YMg9Zn2 [#141] was studied in r2SCAN meta-GGA, where its bare Drude plasma energy equals 3.36 eV, its smallest principal value of unscreened ħω_p equals 3.26 eV, its energy of the lowest plasmon mode equals 11.19 eV, its plasmonic FOM (−Re ε/Im ε) at 633 nm equals 0.87, its solar absorptance α_s (opaque) equals 24 % and its luminous transmittance T_lum for a 10 nm thin film equals 18 %.